Computed values

PET-OMat-S (machine-learned potential) gives PbSnSe$_2$ in R-3m a G$_{Hill}$ of 23.01 GPa, an E$_{VRH}$ of 59.16 GPa, a C$_{11}$ of 74.90 GPa, a C$_{12}$ of 24.64 GPa, a C$_{13}$ of 37.75 GPa and a C$_{33}$ of 63.68 GPa.
MACE-MPA-0 (machine-learned potential) predicts that GeSi$_3$ in P3m1 has a G$_{Hill}$ of 49.74 GPa, an E$_{VRH}$ of 124.0 GPa, a C$_{11}$ of 149.8 GPa, a C$_{12}$ of 55.07 GPa, a C$_{13}$ of 33.62 GPa and a C$_{33}$ of 189.5 GPa.
PET-OMat-S (machine-learned potential) gives Cd2STe in R3m a G$_{Hill}$ of 12.27 GPa, an E$_{VRH}$ of 33.52 GPa, a C$_{11}$ of 63.52 GPa, a C$_{12}$ of 30.86 GPa, a C$_{13}$ of 28.49 GPa and a C$_{33}$ of 70.76 GPa.
Experimentally, CsBr (Pm-3m) has a shear modulus of 8.8 GPa (cubic, polycrystal, 293 K), a Young's modulus of 23.4 GPa (polycrystal, 220 K, Hill average computed from single-crystal elastic constants), a C11 of 31 GPa (single crystal, 293 K, ultrasonic), a C12 of 8.07 GPa (CsCl type, single crystal, 298 K, adiabatic) and a C44 of 7.49 GPa (cubic, single crystal, 298 K). DFT (r2SCAN) gives CsCl-type CsBr in Pm-3m a G$_{Hill}$ of 9.44 GPa, an E$_{VRH}$ of 23.55 GPa, a C$_{11}$ of 30.64 GPa, a C$_{12}$ of 7.94 GPa and a C$_{44}$ of 8.35 GPa.
MACE-MPA-0 (machine-learned potential) gives MoTiCr$_2$N$_4$ in P2/m a G$_{Hill}$ of 78.96 GPa, an E$_{VRH}$ of 212.4 GPa, a polycrystalline Poisson's ratio ν (Hill average) of 0.345, a longitudinal wave speed c$_L$ in a polycrystal of 6.920 km/s, a v$_t$ (polycrystal) of 3.369 km/s and a θ$_D$^el of 540.4 K.
DFT-PBEsol predicts that ScInO$_3$ in R3c has a G$_{Hill}$ of 70.42 GPa, an E$_{VRH}$ of 186.3 GPa, a C$_{11}$ of 294.0 GPa, a C$_{12}$ of 153.8 GPa and a C$_{13}$ of 119.0 GPa.
PET-MAD-S 1.6 (machine-learned potential) predicts that IrInAs in F-43m has a G$_{Hill}$ of 15.40 GPa, an E$_{VRH}$ of 44.41 GPa, a C$_{11}$ of 155.3 GPa, a C$_{12}$ of 113.7 GPa, a C$_{44}$ of 12.58 GPa and a polycrystalline Poisson's ratio ν (Hill average) of 0.442.
SevenNet-l3i5 (machine-learned potential) predicts that TaMo in Cmmm has a G$_{Hill}$ of 49.46 GPa, an E$_{VRH}$ of 138.4 GPa, a polycrystalline Poisson's ratio ν (Hill average) of 0.399, a longitudinal wave speed c$_L$ in a polycrystal of 4.665 km/s, a v$_t$ (polycrystal) of 1.913 km/s and a θ$_D$^el of 250.6 K.